NiSi<sub>2</sub> (nickel disilicide) [Fm-3m], vanadium dopant on a Ni site / r2SCAN (remark: not checked against measurements) / solution energy (against bulk V and bulk Ni) 1.12 eV
rock salt Al0.67Sc0.33N with As on 4.17% of the anion sites, stress-free, one quasi-random Al32Sc16N46As2 cell / r2SCAN+rVV10 (remark: not checked against measurements) / lattice constant a 4.287 Å